HISS run on MgPbSnSe3 [P3m1] finished: computed smallest direct gap = 0.832 eV
DFT (r2SCAN) run on Cs2GeI4 [I4/mmm], neutral Ge monovacancy, 35-atom cell (remark: doubtful: the moment doesn't fit the electron count, so bands are partly filled on this k-mesh) finished: computed widest gap near the Fermi level = 2.108 eV, computed gap between filled and empty levels = 0.000 eV
DFT (r2SCAN) run on TaIrRh [P63/mmc], (10-10) facet, 3.8 Å film finished: mean distance to the nearest neighbour = 2.420 Å, distance between the film's outermost nuclei = 2.675 Å, shortest distance between two atoms = 2.265 Å
hybrid DFT (HSE06) run on epsilon-FeSi-type NiSi, Co-on-Si substitution, 1 in 16 finished: density of states within about 0.4 eV of the Fermi level = 0.229 states/eV per atom
DFT-PBEsol run on Ba8IrO2 [P-1], neutral C interstitial, 33-atom cell finished: density of states within about 0.4 eV of the Fermi level = 0.910 states/eV per atom
DFT (r2SCAN) run on Ba2AgZn4Ge3 [P-4m2], neutral Ag monovacancy, 40-atom cell, from the pure elements finished: defect formation energy = 0.04 eV
DFT-PBEsol run on Ba5SnGe2 [Fmmm], Cu-on-Ge substitution, 1 in 8 (remark: doubtful: two programs disagree under PBEsol) finished: net spin moment of the cell = 1.123 μB
hybrid DFT (HSE06) run on TiNb3C2P2 [P3m1], Se-on-P substitution (next to 3 Nb and 3 Ti), 1 in 8 finished: substitution energy = 0.33 eV